Simulation summary

[r²SCAN on r²SCAN+rVV10 geometries] clean m-HfO₂(1̄11), surface O atom (bonded to 2 Hf, and to W of the adsorbate; 0.2 Å above the adsorbate-free surface's top heavy atom) beside the adsorbed product of the step WF6 → WF5* + F*, adsorption density 0.76 nm⁻² (remark: the product may have lower forms): ground-state Bader charge of O = -1.14 e, atoms-in-molecules (AIM) charge on O with the core vacancy present and its charge counted = -0.73 e
[r²SCAN on r²SCAN+rVV10 geometries] La₂O₃(0001) (hexagonal, hydroxylated, 10.0 OH/nm²), surface O atom (bonded to 2 La, and to Zr of the adsorbate; 0.2 Å below the adsorbate-free surface's top heavy atom) beside the adsorbed product of the step O-H* + Zr(NEtMe)4 → O-Zr(NEtMe)3* + HNEtMe, adsorption density 0.83 nm⁻² (remark: one of several forms of this termination; the surface is metastable, as it has a lower form; the product may have lower forms): ground-state Bader charge of O = -1.30 e
[r²SCAN on r²SCAN+rVV10 geometries] α-cristobalite SiO₂(101) surface with 4.9 NH₂ groups per nm², O atom (in O2; bonded to O; accepting an H bond from N) of reacted O3 (split into H2NO (with NH2 from the slab, with no bond to the surface) and O2 (on Si)), adsorption density 0.61 nm⁻² (remark: one of several forms of this termination; the surface is metastable, as it has a lower form; other products may be lower): ground-state Bader charge of O = -0.21 e
[r2SCAN] HfZrO₄ (space group #7), Pt_Hf, polar orthorhombic phase, Hf and Zr in alternate (001) planes, charge -4, atom: O with 1 Pt at 2.03 Å, 2 Zr at 2.06 to 2.57 Å, 1 Hf at 2.10 Å and 2 O at 2.52 to 2.53 Å, 2.0 Å from the defect: ground-state Bader charge of O = -1.20 e, O Bader charge variation ΔQ with respect to the perfect lattice = 0.12 e